DFT results

NH2 adsorbed on Ir(111) precovered with 3.9 NH per nm², 1.03 nm² cell by rev-vdW-DF2 (remark: this method missed its lab check on clean surfaces; the layer has a lower arrangement that the search missed; the search may have missed a lower arrangement of the layer) → formation energy w.r.t. NH₃(g) + H₂(g) -0.08 eV, adsorption energy penalty vs. the clean surface (positive = weaker binding) 0.42 eV
α-Al₂O₃, C in an interstitial position, charge +1, spin 1/2, about C1 symmetry, nucleus: O with 4 Al at 1.86 to 1.91 Å, 2.36 Å from the atom with the most spin by r2SCAN on HSE06 geometries (remark: this charge is never the stable one; in a test radical the isotropic part was over 25% off the all-electron value) → ¹⁷O Fermi contact term -14.0 MHz, anisotropic part b of the ¹⁷O hyperfine interaction (A∥ = a_iso + 2b) -3.91 MHz